Calculated properties

rhombohedral SrBiFeSnO<sub>6</sub> (space group R3, #146), with the lattice vectors of SrBiFeTiO<sub>6</sub>; B1WC; calculated band gap 2.6 eV
MgCdSe2 (space group Amm2), +0.5% biaxial strain in the (100) plane; GGA-PBEsol; calculated band gap 1.4 eV
monoclinic ordered GeZr<sub>0.5</sub>Ti<sub>0.5</sub>O<sub>3</sub> (space group Pm, #6); LAK; calculated band gap 2.8 eV
tetragonal Ac<sub>2</sub>HfN<sub>2</sub>S<sub>2</sub> (space group I4/mmm, #139), uniaxial [001] strain of +3%; HSE; calculated band gap 2.0 eV